| Crystal | Space group | Functional | Theoretical difference between the direct and fundamental band gaps (GLLB-SC) [eV] |
|---|---|---|---|
| CaSi2B2O8 | Pnma | GLLB-SC | 0.00 |